First-principles data

According to DD-PBE0 on HSE06 geometries, the Fe–S complex (FeGa–SO) in monoclinic gallium oxide (charge 0, spin 5/2, on the O site with 3 Ga at a mean 1.91 Å and the Ga site with 6 O at a mean 2.00 Å, about C1 symmetry, nucleus: S with 2 Ga at 2.18 to 2.28 Å and 1 Fe at 2.31 Å, part of the defect, 2.31 Å from the atom with the most spin) has a CQ(³³S) of -8.01 MHz and a N↑ − N↓ in the atom's Voronoi cell of 0.134 electrons.

At the PBEsol on HSE06 geometries level, the S–Sn complex (SO–SnHf) in m-hafnium oxide (charge -1, spin 1/2, on the O site with 3 Hf at a mean 2.08 Å, about C1 symmetry, nucleus: S with 1 Sn at 2.38 Å, 3 Hf at 2.39 to 3.06 Å and 1 O at 2.69 Å, part of the defect, 2.38 Å from the atom with the most spin) (remark: this charge is never the stable one) shows a CQ(³³S) of -9.01 MHz and a N↑ − N↓ in the atom's Voronoi cell of 0.147 electrons.

At the HSE06 level, the S–vacancy complex (SO–VSi) in α-quartz silica in P3₂21 (charge +1, spin 1/2, about C1 symmetry, nucleus: S with 2 O at 1.57 to 1.59 Å, part of the defect and with the most spin) (remark: this charge is never the stable one; the sign means little, as η is near 1) shows a CQ(³³S) of 37.6 MHz and an EFG asymmetry parameter η of 0.98.